Simulation summary

CHGNet 0.3.0 (machine-learned potential) gives monoclinic W$_2$MoCo$_2$Ni$_7$ in C2/m ((010)-plane biaxial strain: -1.5%) a strain energy per atom of 4.793 meV atom⁻¹ and a direction-averaged in-plane stress σ$_{ip}$ (positive for tension) of -4.356 GPa.